Simulation summary

1. AgRh3 (Pm-3m): DFT-PBEsol mixing energy relative to Rh and Ag in the Fm-3m structure 297.8 meV atom⁻¹, shear modulus (VRH average) 96.73 GPa, E_Hill 255.3 GPa, highest zone-center phonon frequency of the computed cell 230.7 cm^-1, ν (Hill average) 0.320, longitudinal wave velocity of the polycrystalline aggregate 5.484 km s⁻¹
2. AgRh (P4/mmm): DFT-PBE (remark: doubtful: the cell and its end members may not have kept one structure) mixing energy relative to Rh and Ag in the Fm-3m structure 326.7 meV atom⁻¹